Calculated properties

compound, symmetry, system, method, remark, result
Sc2SbTe, R-3m, -, LDA, doubtful: it includes the strain energy of another functional's geometry, E_f -1.17 eV atom⁻¹
Pd3NiSi4, Pm, "Zn substituting for Si (site 2 of 4), 1 in 16", HSE06, -, electronic density of states near the Fermi level (within about 0.4 eV) 0.204 states/eV per atom
ordered InP0.25As0.75 (100), Pmn2_1, 6.4-Å-thick slab, PBEsol+D3, -, conduction band minimum below the vacuum level 4.57 eV
ScZn2Zr (010), Cmcm, 4.7-Å-thick slab, LDA, -, WF 3.70 eV
NaAcPo2, R-3m, "(11-20) surface, 9.6 Å film", HSE06, -, "calculated direct gap Eg,dir 1.984 eV"
BaCdOS, P6_3mc, -, evGW@r²SCAN, -, calculated band-gap energy 3.40 eV
LaPd2Sc, P4/mmm, -, r²SCAN, -, average volume per atom 21.0 Å³ per atom
LuO6ScY2 (11-20), P-6m2, 5.4-Å-thick slab, HSEsol+SOC, -, "calculated direct gap Eg,dir 3.843 eV"
GeHfIr, P6_3mc, "neutral Hf vacancy (V_Hf), pure-element reservoirs, 36-atom supercell", r²SCAN+SOC, doubtful: it includes the strain energy of another functional's geometry, E_form 3.37 eV
thallium triiodide (010), Pnma, 15.5-Å-thick slab, SOGGA, -, conduction band minimum below the vacuum level 4.27 eV
CsGdMnSe3, Cmcm, -, HSE06, not the ground state, calculated largest energy gap near the Fermi level 2.015 eV; calculated E_gap (HOMO-LUMO) 2.015 eV; maximum local spin moment 7.072 Bohr magnetons
Hf2S4Se2Ti, C2/m, -, SevenNet-0+D3(BJ) (machine-learned potential), -, E_f -1.50 eV atom⁻¹